Computed values

* wurtzite gallium nitride, cadmium substitutional on gallium paired with fluorine at an interstitial site, charge -1, spin 1/2, about C1 symmetry, nucleus: Cd with 4 N at 2.15 to 2.52 Å and 1 F at 2.37 Å, part of the defect, 2.52 Å from the atom with the most spin: DD-PBE0 on HSE06 geometries (remark: the isotropic part lacks core polarization) isotropic part of the hyperfine interaction with cadmium-111 197 MHz, ¹¹¹Cd dipolar hyperfine constant A_dip (A∥ = A_iso + 2A_dip) -21.9 MHz